Computed values

Q: What does DFT (PBE) give for CrAsO4 (I-4) (lattice fixed to that of AlAsO4)?
A: The mean distance from the Cr site to its 4 nearest neighbours is 1.870 Å.